ZnNiN (space group P4/mmm), in the unit cell of MgNiN; LDA; net spin moment: 0.00 Bohr magnetons per atom